{"formula": "MgLi2SnTe4", "sg": "I-4", "xc": "v2-sregTM", "electron effective mass m* [m_e]": 0.58}
{"formula": "orthorhombic Zr2Si3", "sg": "Fdd2, No. 43", "xc": "vdW-DF2", "remark": "doubtful: it includes the strain energy of another functional's geometry", "enthalpy of formation [eV/atom]": -0.24}
{"formula": "orthorhombic TiIr", "sg": "Pnma, No. 62", "xc": "HSE06 hybrid DFT", "lowest Γ-point phonon frequency excluding acoustic modes (imaginary reported as negative) [cm-1]": 81.14}
{"formula": "tetragonal GeSi7", "sg": "P-4m2, No. 115", "case": "uniaxial [001] strain of -3%", "xc": "HSE06 hybrid DFT", "calculated minimum direct band gap [eV]": 0.851}
{"formula": "monoclinic MgCdHgZnTe4", "sg": "Pm, No. 6", "xc": "HSE06 hybrid DFT", "ρ_calc [g/cm^3]": 5.696, "mean distance to the closest neighbouring atom [angstrom]": 2.740, "cell length a [angstrom]": 6.415, "b-axis lattice constant [angstrom]": 4.551, "unit cell dimension c [angstrom]": 9.119, "interaxial angle β in the conventional cell [degrees]": 90.01}
{"formula": "monoclinic CsRb7Te4", "sg": "Pm, No. 6", "xc": "r2SCAN+D3(BJ)", "hole effective mass (harmonic mean over directions) [m_e]": 1.611}
{"formula": "trigonal AgCaYF6", "sg": "P3, No. 143", "xc": "PET-MAD-S 1.6 (machine-learned potential)", "C44 [GPa]": 44.02, "Hill-averaged Poisson ratio": 0.316, "longitudinal wave velocity of the polycrystalline aggregate [km/s]": 5.350, "transverse acoustic velocity v_T in polycrystalline form [km/s]": 2.776, "Debye temperature from elastic wave velocities [K]": 397.6}
{"formula": "rhombohedral BeHgZn2S4", "sg": "R3m, No. 160", "xc": "r2SCAN meta-GGA", "electron effective mass m* [m_e]": 0.21}